Crystal	Space group	System	Functional	d(H–O) at the defect [Å]	H···O distance from the defect H atom to the nearest acceptor it points toward [Å]
HfO2	Pca21	Ti on Hf's site next to interstitial H, charge 0, C1 symmetry	RPBE at r2SCAN's lattice	0.977	2.061